Simulation summary

* zinc-blende GaP (space group F-43m), Zn on Ga's site next to a vacancy of P, charge +2, atom: P with 1 Zn at 2.29 Å and 3 Ga at 2.34 to 2.37 Å, 2.3 Å from the defect: PBEsol ΔSCF on r2SCAN geometries (remark: such values missed their lab check, which had only other elements; one k-point can split like atoms by about 0.3 eV) P 2p binding energy shift with respect to the pristine bulk 0.27 eV
* 4H-SiC, C–P defect pair (C_Si–P_Si), 4H polytype, charge -1, on the Si site with 4 C at 1.88 to 1.89 Å, atom: P with 4 C at 1.70 to 1.84 Å, part of the defect: HSE06 ΔSCF on r2SCAN geometries (remark: such values missed their lab check, which had only other elements) P 2p core-level binding energy shift relative to substitutional P on the Si site in charge state +1 -1.30 eV
* zinc-blende InP (space group F-43m), C on P's site next to P on In's site, charge +1, atom: P with 1 C at 1.78 Å and 3 P at 2.30 Å, part of the defect: HSE06 ΔSCF on r2SCAN geometries (remark: such values missed their lab check, which had only other elements; one k-point can split like atoms by about 0.3 eV) P 2p binding energy shift with respect to the pristine bulk 3.48 eV
* 2H-AlN, P on the N site, charge +4, atom: P with 2 N at 1.76 to 1.88 Å and 4 Al at 2.16 to 2.57 Å, part of the defect: HSE06 ΔSCF on r2SCAN geometries (remark: such values missed their lab check, which had only other elements; metastable, as the same atoms form a lower defect; an unsure alignment) P 2p core-level binding energy shift relative to substitutional P on the Al site in charge state +2 -1.90 eV
* wurtzite GaN, Be–P defect pair (Be_Ga–P_N), charge +1, atom: P with 1 N at 1.89 Å, 1 Be at 2.14 Å and 3 Ga at 2.24 to 2.49 Å, part of the defect: r2SCAN ΔSCF (remark: such values missed their lab check, which had only other elements) P 2p core-level binding energy shift relative to substitutional P on the Ga site in charge state +2 -4.46 eV, initial-state P 2p binding-energy shift with respect to the P_Ga defect with charge +2 -3.87 eV, P 2p XPS shift due to final-state effects (referenced to phosphorus substituting for gallium in the +2 charge state) -0.59 eV
* tetragonal ZrSiO4 (space group I4_1/amd), P–P defect pair (P_Si–P_Si), charge 0, atom: P with 4 O at 1.53 to 1.55 Å, part of the defect: r2SCAN ΔSCF (remark: such values missed their lab check, which had only other elements) P 2p core-level binding energy shift relative to substitutional P on the Si site in charge state +1 -0.28 eV, initial-state P 2p binding-energy shift with respect to the P_Si defect with charge +1 -0.28 eV, P 2p XPS shift due to final-state effects (referenced to phosphorus substituting for silicon in the +1 charge state) 0.00 eV